[DFT-r2SCAN] ordered MgBr₀.₅Cl₁.₅, freestanding sheet: ionisation energy = 6.99 eV